Simulation summary

formula & symmetry & theory & volume [Å³/atom] \\
\hline
Ba$_{7}$HfSn$_{6}$O$_{21}$ & #166 & HSE06 & 14.1 \\
CsPbClF$_{2}$ & #156 & GGA-PBEsol & 25.4 \\